Calculated properties

C15H15NO3S (space group P-1)
functional: r2SCAN+rVV10 shifted to the HSE06 gap
onset of direct absorption at 1 per μm: 4.79 eV
calculated onset above band gap: 0.01 eV
onset of direct absorption at 10 per μm: 4.95 eV
direct absorption at 589 nm: 0.00 per μm
efficiency of an ideal solar cell 0.5 μm thick by direct absorption: 0.0 %

Cu2SrF8 (space group I422)
functional: r2SCAN shifted to the HSE06 gap
onset of direct absorption at 1 per μm: 4.12 eV
calculated onset above band gap: 0.15 eV
onset of direct absorption at 10 per μm: 4.24 eV
direct absorption at 589 nm: 0.00 per μm
efficiency of an ideal solar cell 0.5 μm thick by direct absorption: 0.0 %